YNi₄Rh (space group Cmmm) was studied in r²SCAN, where its elastic constant (C11) equals 253 GPa, its elastic constant (C12) equals 129 GPa, its elastic constant (C13) equals 102 GPa, its elastic constant (C22) equals 255 GPa, its elastic constant (C23) equals 108 GPa and its elastic constant (C33) equals 310 GPa.